Computed values

wurtzite aluminium nitride, (B_Al + B_Al) complex, C1-symmetric defect with net charge +1
functional: HSE06 at r2SCAN's lattice
avg. B–N separation (3 N neighbours, B of the defect nearer to its closest N): 1.523 Å
avg. B–N separation (3 N neighbours, B of the defect more distant from its closest N): 1.632 Å

wurtzite gallium mononitride [P63mc, #186], (Sc_Ga + B_Ga) complex, defect charge +1, Cs point symmetry
functional: PBEsol at r2SCAN's lattice
average distance between the defect B atom and 3 neighboring N atoms: 1.520 Å